Calculated properties

Q: What does RPBE + defect scattering theory give for a substitutional iron atom (Fe<sub>Al</sub>) in Al [Fm-3m] (remark: it's magnetic in only some functionals)?
A: The dilute-limit defect resistivity per at.% is 4.86 μΩ cm per at.%.

Task: estimate the RPBE + defect scattering theory result for germanium on the silicon site (Ge<sub>Si</sub>) in RhSi [Pnma] (remark: not checked against measurements; only the initial slope, as a whole at.% may add far less).
Answer: direction-averaged residual resistivity per atomic percent in the dilute limit 9.35 μΩ cm per at.%

Task: estimate the r2SCAN + defect scattering theory result for a native silicon interstitial (Si<sub>i</sub>) in HfSi<sub>2</sub> [Cmcm] (remark: not checked against measurements; another form has nearly the same energy).
Answer: direction-averaged residual resistivity per atomic percent in the dilute limit 53.6 μΩ cm per at.%, dilute-limit defect resistivity per at.% for current along a 30.7 μΩ cm per at.%, dρ_0,b/dc (c → 0) 107 μΩ cm per at.% and residual resistivity increase per at.% of defects along [001], dilute limit 22.8 μΩ cm per at.%

Task: estimate the LAK + defect scattering theory result for cobalt on the nickel site (Co<sub>Ni</sub>) in NiSi<sub>2</sub> [Fm-3m] (remark: not checked against measurements; the real crystal may never be dilute in its defects).
Answer: dilute-limit defect resistivity per at.% 1.28 μΩ cm per at.%

Q: What does RPBE + defect scattering theory give for a substitutional molybdenum atom (Mo<sub>Au</sub>) in Au [Fm-3m] (remark: the functionals differ widely)?
A: The dilute-limit defect resistivity per at.% is 9.98 μΩ cm per at.%.

Q: What does RPBE + defect scattering theory give for ruthenium on the aluminum site (Ru<sub>Al</sub>) in AlRh [Pm-3m] (remark: not checked against measurements; it's magnetic in only some functionals)?
A: The dilute-limit defect resistivity per at.% is 33.9 μΩ cm per at.%.

Q: What does RPBE + defect scattering theory give for the vacancy (V<sub>Ir</sub>) in Ir [Fm-3m]?
A: The dilute-limit defect resistivity per at.% is 4.40 μΩ cm per at.%.

Q: What does LAK + defect scattering theory give for a native aluminum interstitial (Al<sub>i</sub>) in AlZr [Cmcm] (remark: not checked against measurements; another form has nearly the same energy)?
A: The direction-averaged residual resistivity per atomic percent in the dilute limit is 26.8 μΩ cm per at.%.

Task: estimate the RPBE + defect scattering theory result for a substitutional scandium atom (Sc<sub>Nb</sub>) in Nb [Im-3m].
Answer: dilute-limit defect resistivity per at.% 2.52 μΩ cm per at.%

Task: estimate the r2SCAN + defect scattering theory result for antisite aluminum on the lutetium sublattice (Al<sub>Lu</sub>) in LuAl<sub>3</sub> [Pm-3m] (remark: not checked against measurements).
Answer: dilute-limit defect resistivity per at.% 10.7 μΩ cm per at.%

Task: estimate the r2SCAN + defect scattering theory result for indium on the copper site (In<sub>Cu</sub>) in Al<sub>2</sub>Cu [I4/mcm] (remark: not checked against measurements).
Answer: direction-averaged residual resistivity per atomic percent in the dilute limit 1.31 μΩ cm per at.%, dilute-limit defect resistivity per at.% for current along a 1.35 μΩ cm per at.% and residual resistivity increase per at.% of defects along [001], dilute limit 1.22 μΩ cm per at.%

Task: estimate the LAK + defect scattering theory result for off-center Zr_Si in ZrSi<sub>2</sub> [Cmcm] (the 4c Si site whose nearest neighbor is Si at 2.39 Å) (remark: not checked against measurements).
Answer: direction-averaged residual resistivity per atomic percent in the dilute limit 28.4 μΩ cm per at.%